With a search for hops corrected in HSE06 (with a learned potential, which alone relaxed some or all structures), we obtain for cubic AgBC₄N₄ (silver tetracyanoborate) (space group P-43m, cubic) (remark: here with no correction for the supercell's size) a HSE06 migration barrier of interstitial Cu along the lowest-energy path of 0.237 eV. With HSE06 (on a learned potential's structures, which DFT didn't relax again where its forces were small, with any size correction from that potential's own relaxations, and in HSE06's lattice), we obtain for BaCe2EuO6 (space group Pmc21) (remark: here with no correction for the supercell's size) a HSE06 migration barrier of interstitial Cu along the lowest-energy path of 0.881 eV. Calculations on orthorhombic CdMnO₄Sn (space group Imma, orthorhombic) with HSE06 (on a learned potential's structures, which DFT didn't relax again where its forces were small, with any size correction from that potential's own relaxations, and in HSE06's lattice) yield a HSE06 migration barrier of interstitial Cu along the lowest-energy path of 0.667 eV. With HSE06 (on a learned potential's structures, which DFT didn't relax again where its forces were small, with any size correction from that potential's own relaxations, and in HSE06's lattice), we obtain for pyroxene-type BiGaO₃ a HSE06 migration barrier of interstitial Cu along the lowest-energy path of 0.366 eV. Calculations on foordite (tin niobate) with HSE06 (on a learned potential's structures, which DFT didn't relax again where its forces were small, with any size correction from that potential's own relaxations, and in HSE06's lattice) yield a HSE06 migration barrier of interstitial Cu along the lowest-energy path of 0.375 eV. With HSE06 (on a learned potential's structures, which DFT didn't relax again where its forces were small, with any size correction from that potential's own relaxations, and in HSE06's lattice), we obtain for Ba3Ti3O6(BO3)2 (space group P-62m) a HSE06 migration barrier of interstitial Cu along the lowest-energy path of 2.038 eV. With HSE06 (on a learned potential's structures, which DFT didn't relax again where its forces were small, with any size correction from that potential's own relaxations, and in HSE06's lattice), we obtain for tetragonal CrGeO₆Sb (space group P4₂nm, tetragonal) a HSE06 migration barrier of interstitial Cu along the lowest-energy path of 0.651 eV. With HSE06 (on a learned potential's structures, which DFT didn't relax again where its forces were small, with any size correction from that potential's own relaxations, and in HSE06's lattice), we obtain for cubic GeNa₃O₁₂Si₃Ta (space group Ia-3, cubic) (ion: Cu, by: interstitial, directions: 1) (remark: here with no correction for the supercell's size) a HSE06 migration barrier of interstitial Cu along the lowest-energy path of 0.857 eV. With a search for hops corrected in HSE06 (with a learned potential, which alone relaxed some or all structures), we obtain for ScGa3O6 (space group R3) a HSE06 migration barrier of interstitial Cu along the lowest-energy path of 1.109 eV. With a search for hops corrected in HSE06 (with a learned potential, which alone relaxed some or all structures), we obtain for BaHfN2 (space group P4/nmm) a HSE06 migration barrier of interstitial Cu along the lowest-energy path of 1.282 eV. Calculations on geikielite (magnesium titanate) (space group R-3, rhombohedral) (ion: Cu, by: interstitial, directions: 1) with a search for hops corrected in HSE06 (with a learned potential, which alone relaxed some or all structures) yield a HSE06 migration barrier of interstitial Cu along the lowest-energy path of 1.69 eV. Calculations on BCrNi₂O₅ ludwigite with a search for hops corrected in HSE06 (with a learned potential, which alone relaxed some or all structures) (remark: here with no correction for the supercell's size) yield a HSE06 migration barrier of interstitial Cu along the lowest-energy path of 0.302 eV.